First-principles data

- orthorhombic TiB4 (Immm, orthorhombic): DFT (PBEsol) calculated density 3.59 g/cm^3, energy relative to the most stable decomposition products 410 meV per atom, DOS(EF) 0.26 per eV per atom
- tetragonal Tb5BS4 (I4/m, tetragonal): r²SCAN+rVV10 calculated density 7.42 g/cm^3, energy relative to the most stable decomposition products 7 meV per atom, DOS(EF) 0.26 per eV per atom
- orthorhombic LiB (lithium monoboride) (Pmma, orthorhombic): DFT (PBEsol) calculated density 1.04 g/cm^3, energy relative to the most stable decomposition products 252 meV per atom, DOS(EF) 0.14 per eV per atom
- KNi2CoO6 (P1): r²SCAN+U calculated density 4.24 g/cm^3, energy relative to the most stable decomposition products 111 meV per atom
- orthorhombic NaMg5CdInO8 (Immm, orthorhombic): r2SCAN meta-GGA calculated density 4.93 g/cm^3, energy relative to the most stable decomposition products 92 meV per atom, energy of cohesion 4.64 eV/atom
- fluorite-type platinum dialuminide (Fm-3m, cubic): r2SCAN meta-GGA calculated density 8.06 g/cm^3, energy of cohesion 5.26 eV/atom, DOS(EF) 0.379 per eV per atom [experiment: density = 7.963 g/cm³ (X-ray)]
- (NO)(PF6) (R3): r²SCAN+rVV10 calculated density 2.82 g/cm^3, energy relative to the most stable decomposition products -26 meV per atom, energy of cohesion 3.93 eV/atom
- monoclinic Pb2BiIn3S8 (C2/m, monoclinic): r2SCAN meta-GGA calculated density 5.73 g/cm^3, energy relative to the most stable decomposition products 55 meV per atom, energy of cohesion 3.40 eV/atom
- orthorhombic Na4TeBr2 (Cmmm, orthorhombic): r2SCAN meta-GGA calculated density 2.52 g/cm^3, energy relative to the most stable decomposition products 184 meV per atom, energy of cohesion 2.65 eV/atom
- monoclinic CuTiF6 (copper(II) hexafluorotitanate) (P2/c, monoclinic): r²SCAN+U+rVV10 calculated density 3.88 g/cm^3, energy relative to the most stable decomposition products 22 meV per atom
- monoclinic CaAl2O4 (monocalcium aluminate) (P21/m, monoclinic): r2SCAN meta-GGA calculated density 3.63 g/cm^3, energy relative to the most stable decomposition products -11 meV per atom, energy of cohesion 6.27 eV/atom [experiment: CaAl2O4 (orthorhombic): density = 2.98 g/cm³ (single crystal)]
- RuOs3Ge4 (R3): r²SCAN+rVV10 calculated density 13.80 g/cm^3, energy relative to the most stable decomposition products 151 meV per atom, energy of cohesion 6.08 eV/atom
- tetragonal Na4Pd2O (I4/mmm, tetragonal): r2SCAN meta-GGA calculated density 4.70 g/cm^3, energy relative to the most stable decomposition products 110 meV per atom, energy of cohesion 2.74 eV/atom, DOS(EF) 0.19 per eV per atom
- tetragonal Nb6PbTe (P4/nmm, tetragonal): r²SCAN+rVV10 calculated density 9.24 g/cm^3, energy relative to the most stable decomposition products 48 meV per atom, energy of cohesion 5.83 eV/atom, DOS(EF) 0.78 per eV per atom
- hexagonal CsTa3Te3 (P63/m, hexagonal): rev-vdW-DF2 calculated density 8.25 g/cm^3, energy relative to the most stable decomposition products 85 meV per atom, DOS(EF) 0.94 per eV per atom
- tetragonal NbNF2 (I4cm, tetragonal): r2SCAN meta-GGA calculated density 3.57 g/cm^3, energy relative to the most stable decomposition products 251 meV per atom, energy of cohesion 5.43 eV/atom